Calculated properties

Task: estimate the r²SCAN+rVV10 result for the reaction Hf(NMe2)4 → HfC8H24N4(H)* (in which the surface's O-H bond parts, with what it took from the surface in brackets; Hf(NMe2)4 = tetrakis(dimethylamido)hafnium) at a full inhibitor layer of benzotriazole (bound by benzotriazole + OH* → C6H4N3* + H2O; 4.2 per nm²), less one molecule per cell, on amorphous HfO2 surface with an OH density of 6.7 nm⁻² (1.19 nm² cell) (remark: an unconfirmed saddle; one patch of a glass that a learned potential made).
Answer: Bader charge of the reacting N atom at the transition state -1.24 e

Task: estimate the optB88-vdW//r²SCAN+rVV10 result for trimethylindium adsorbed on a full inhibitor layer of butanethiol (bound by BuSH → C4H9S* + ½ H2; 5.6 per nm²) on TiN (100), bare (1.78 nm² cell) (remark: not checked against measurements; its electronic state is in doubt; the reference layer relaxed to a lower form).
Answer: molecular ΔE_ads (negative for binding) -0.49 eV